According to r2SCAN+rVV10, Cu2AlSe3 (Imm2, No. 44) has a magnetic moment per atom of 0.0 μB per atom.

According to r2SCAN, a (110)-oriented surface of Ta2OsB2 (P4/mnc, No. 128) has a surface energy σ of 3.2 J/m².